Computed values

## tetragonal Ca₅Ag₂Zn (I4/mcm)
DFT-r2SCAN results
cell volume per atom: 29.6 Å^3/atom

## rhombohedral Sc₂Zn₁₆In (R3m)
DFT-r2SCAN results
cell volume per atom: 15.4 Å^3/atom

## Ta4Nb3Mn (P4/mmm)
DFT-r2SCAN results
cell volume per atom: 17.1 Å^3/atom

## tetragonal ordered ZnTe₀.₂₅Se₀.₅S₀.₂₅ (I4̄2m)
DFT-r2SCAN results
cell volume per atom: 23.2 Å^3/atom

## CaIrF6 (Fm-3m)
DFT-r2SCAN results
cell volume per atom: 18.2 Å^3/atom

## tetragonal MnPt₅Ag₂ (I4/mmm)
DFT-r2SCAN results
cell volume per atom: 15.6 Å^3/atom

## Hf3FeAl12 (P4/mmm)
DFT-r2SCAN results
cell volume per atom: 16.1 Å^3/atom

## tetragonal In₄GeSb₂Po (I4̄2m)
r2SCAN+rVV10 results
cell volume per atom: 34.2 Å^3/atom